First-principles data

BaTiO3 [Amm2] was studied in MACE-MPA-0+D3(BJ) (machine-learned potential), where its energy difference ΔE with respect to the Pm-3m phase equals -6.14 meV per atom.
GaSb (gallium antimonide) was studied in RPBE, where its energy difference ΔE with respect to the Pm-3m phase equals -357.6 meV per atom.
Within GFN1-xTB (tight binding), Sn (tin) [Imma, No. 74] (remark: doubtful) is found to have an energy difference ΔE with respect to the Pm-3m phase of -344.4 meV per atom.
Within WC, PbZrO3 [Pnma] (remark: doubtful: it includes the strain energy of another functional's geometry) is found to have an energy difference ΔE with respect to the Pm-3m phase of -47.12 meV per atom.
LaFeO3 [R-3c] was studied in MACE-MPA-0 (machine-learned potential), where its energy difference ΔE with respect to the Pm-3m phase equals -90.30 meV per atom.
Within LDA, bcc silicon [Im-3m, No. 229] (remark: doubtful: it includes the strain energy of another functional's geometry) is found to have an energy difference ΔE with respect to the Pm-3m phase of 158.6 meV per atom.
Within r2SCAN, Sb [P63/mmc] (remark: doubtful) is found to have an energy difference ΔE with respect to the Pm-3m phase of 339.2 meV per atom.
Within LDA, PbTiO3 [Amm2] is found to have an energy difference ΔE with respect to the Pm-3m phase of -14.53 meV per atom.
Within LDA, YAlO3 (yttrium orthoaluminate) [R-3c, No. 167] (remark: doubtful: it includes the strain energy of another functional's geometry) is found to have an energy difference ΔE with respect to the Pm-3m phase of -102.9 meV per atom.
Within r2SCAN, perovskite strontium stannate [Pnma, No. 62] is found to have an energy difference ΔE with respect to the Pm-3m phase of -34.59 meV per atom.
KNbO3 [Amm2] was studied in MACE-MPA-0 (machine-learned potential), where its energy difference ΔE with respect to the Pm-3m phase equals -12.54 meV per atom.
cubic BZO [Pm-3m, No. 221] (started as R3m) was studied in SevenNet-l3i5 (machine-learned potential), where its energy difference ΔE with respect to the Pm-3m phase equals 0.00 meV per atom.
Within LDA, NaNbO3 (sodium niobium oxide) [Pnma, No. 62] is found to have an energy difference ΔE with respect to the Pm-3m phase of -33.05 meV per atom.
RbAgF3 [Pm-3m] (started as Cmmm) was studied in PBE, where its energy difference ΔE with respect to the Pm-3m phase equals 0.27 meV per atom, its Voigt-Reuss-Hill Poisson ratio ν_VRH equals 0.338, its polycrystalline P-wave velocity equals 4.198 km s⁻¹, its shear sound speed (polycrystalline) equals 2.075 km s⁻¹ and its Debye temperature derived from elastic moduli equals 266.6 K.
rock-salt rubidium fluoride [Fm-3m, No. 225] was studied in SCAN, where its energy difference ΔE with respect to the Pm-3m phase equals -47.55 meV per atom.
PbHfO3 (lead hafnate) [P4mm, No. 99] was studied in PBE+rVV10L, where its energy difference ΔE with respect to the Pm-3m phase equals -19.13 meV per atom.